ZrSi5N8 [Pm] (+1.5% biaxial strain in the (010) plane) was studied in GFN1-xTB (tight binding), where its computed smallest direct gap equals 1.520 eV.